Computed values

InP, rhenium substitutional on indium, in its lowest form at each charge
functional: HSE06
triply degenerate eigenvalue of the elastic dipole tensor (q = 0, > 0 for dilatation of the crystal): -6.4 eV

Ge, mercury on a lattice site, in its lowest form at each charge
functional: DD-r²SCAN
elastic dipole P at charge -2, Fermi level at the valence band maximum, with Pij = P δij (positive for expansion of the host): 5.6 eV